DFT results

* Cd$_7$Nb$_6$Ta (Amm2): r²SCAN heat of formation 0.04 eV atom⁻¹
* Al$_3$AgAs$_2$Se$_2$ (P-4m2): r²SCAN atomic volume 23.7 A^3/atom
* Pt$_2$PdTa (Pmmn), (010) surface plane: r²SCAN workfunction 4.98 eV
* TiGe2 (P6222): GGA-PBEsol G 99 GPa, elastic modulus (E) 236 GPa
* Tl4CdNb2O8 (P-1): HSE net magnetic moment μ 0.00 μ_B/atom
* marcasite-type ruthenium ditelluride (Pnnm), gap: G0W0, wavelength: 365, period: 100, width: 30, height: 150: r²SCAN with the gap of G0W0@r²SCAN, with independent particles film n at 365 nm 4.01, film k at 365 nm 2.95
* InAgTeSe (I2$_1$2$_1$2$_1$), temperature: 300: Boltzmann equation in PET-MAD, on a structure that the potential relaxed and DFT didn't off-diagonal share of the lattice thermal conductivity at room temperature in an MLIP-based BTE calculation 10.26 %, MLIP-BTE ratio of four-phonon to total scattering for heat-conducting modes at room temperature 27.9 %, phonon mean free path at 50% cumulative lattice thermal conductivity at room temperature (BTE, machine-learning potential) 26.0 nm, 300 K lattice thermal conductivity (LTC) along a from the Peierls–Boltzmann equation using a machine-learned potential 1.09 W/(m K), phononic thermal conductivity κ$_{ph}$ parallel to the crystallographic b axis at room temperature from the BTE with a machine learning potential (MLP) 0.89 W/(m K), κ$_{ph}$ ∥ c (300 K, BTE, ML potential) 0.89 W/(m K)
* LaAcBeS4 (Imma): r²SCAN atomic volume 26.1 A^3/atom
* Ta$_5$Ba$_2$O$_9$ (P4/mmm): r²SCAN B$_0$ 208 GPa
* Pd$_2$ScSi (Cmcm): r²SCAN mass per unit volume 7.47 g cm⁻³, signed distance to the hull of all other phases (positive above) 12 meV per atom, energy of cohesion 5.16 eV atom⁻¹, density of states at the Fermi level 0.39 per eV per atom
* Hf3ON3Cl (R-3m): HSE theoretical bandgap energy 2.96 eV
* Zn₂HfSnN₄ (Pc): GGA-PBEsol mass per unit volume 7.54 g cm⁻³, signed distance to the hull of all other phases (positive above) 58 meV per atom
* Nb$_2$ThAgO$_3$N$_3$ (R3): HSE (remark: without LO-TO splitting) highest optical phonon frequency at Γ 948 cm^-1
* Sc$_2$SbTe (R-3m): r²SCAN charge-current spin polarization P$_j$ (majority spin positive) 0.00 %, lowest plasma frequency ω$_p$ along any direction 3.76 eV, ω$_p$ (maximum over directions) 4.04 eV, ρλ product 17.7 10⁻¹⁶ Ω m², minimum ρλ over the transport axes 17.1 10⁻¹⁶ Ω m², resistivity–mean free path product along the least favorable axis 19.0 10⁻¹⁶ Ω m²
* HfLu$_2$N$_3$ (P-3m1), spin-orbit: if heavy: the bands' velocities (r²SCAN, with PBEsol's spin-orbit correction) r²SCAN intraband plasma frequency with spin-orbit coupling correction, if any 5.20 eV
* WMn$_6$O$_{12}$ (R-3), (10-10) surface plane: r²SCAN surface energy 0.71 J m-2